First-principles data

ωB97M-V/SMD//B3LYP-D4 run on aqueous cleavage of the Si-O bond of Si(C(CH3)3)(CH3)2-OSiH3 (a cluster model of a silylated oxide or low-k film) by H3PO4, 3 more waters included explicitly, 1 mol dm⁻³ etchant, proceeds directly with no adduct (remark: this method missed its lab check) finished: Gibbs energy of the reactant complex relative to the separated reactants (25 °C) = 26.0 kJ/mol, Gibbs energy of the transition state relative to the separated reactants (Si-O forms, Si-O breaks and 3 H transfers, 25 °C) = 127.9 kJ/mol, Gibbs energy of the product complex relative to the separated reactants (25 °C) = 14.4 kJ/mol
hybrid DFT (HSE06) run on monoclinic zirconium oxide, defect pair of a Si atom occupying a Zr lattice site and a Nb atom occupying a Zr lattice site, ground-state configuration in each charge state (remark: the supercell may bias an open shell's anisotropy; not checked against measurements) finished: lowest principal value of the elastic dipole (positive if it expands the crystal) (charge -1, Fermi level at the valence band top) = -15.7 eV, middle principal value of the elastic dipole (positive if it expands the crystal) (charge -1, Fermi level at the valence band top) = 3.1 eV, highest principal value of the elastic dipole (positive if it expands the crystal) (charge -1, Fermi level at the valence band top) = 8.3 eV